Calculations on a surface Ti atom (bonded to 5 N, and to Cl of the adsorbate; level with the adsorbate-free surface's top heavy atom; one of 2 alike) beside intact adsorbed MoO2Cl2 on bare TiN(100) (coverage 0.86 per nm²) with r²SCAN ΔSCF on r²SCAN+rVV10 geometries (remark: its lab check passed, but had no case like this; its calibration, in a metal, may not carry over) yield a BE(Ti 2p3/2) relative to the Fermi edge with single-line experimental calibration of 455.06 eV.